Simulation summary

tetragonal YZnSi (I41md, no. 109) by DFT (r2SCAN) -> reflectivity (450 nm) 41 %, reflectivity (550 nm) 40 %, reflectivity (633 nm) 41 %, reflectivity (650 nm) 40 %
PbTaSe2 (P-6m2) by DFT (r2SCAN) -> reflectivity (450 nm) 39 %, reflectivity (550 nm) 36 %, reflectivity (633 nm) 41 %, reflectivity (650 nm) 42 %
RhPtZn2 (Fm-3m) by DFT (r2SCAN) -> reflectivity (450 nm) 46 %, reflectivity (550 nm) 56 %, reflectivity (633 nm) 56 %, reflectivity (650 nm) 55 %
rhombohedral Y3Ag2Al7 (R-3m, no. 166) by DFT (r2SCAN) -> reflectivity (450 nm) 59 %, reflectivity (550 nm) 58 %, reflectivity (633 nm) 59 %, reflectivity (650 nm) 59 %
tetragonal Y2TiInN (P4/mmm, no. 123) by DFT (r2SCAN) -> reflectivity (450 nm) 46 %, reflectivity (550 nm) 47 %, reflectivity (633 nm) 50 %, reflectivity (650 nm) 51 %
tetragonal ZrPt5Al (P4/mmm, no. 123) by DFT (r2SCAN) -> reflectivity (450 nm) 64 %, reflectivity (550 nm) 61 %, reflectivity (633 nm) 59 %, reflectivity (650 nm) 59 %
La2NiIn8 (P4/mmm) by DFT (r2SCAN) -> reflectivity (450 nm) 65 %, reflectivity (550 nm) 69 %, reflectivity (633 nm) 67 %, reflectivity (650 nm) 67 %
monoclinic W3NiP4 (Pm, no. 6) by DFT (r2SCAN) -> reflectivity (450 nm) 46 %, reflectivity (550 nm) 49 %, reflectivity (633 nm) 50 %, reflectivity (650 nm) 50 %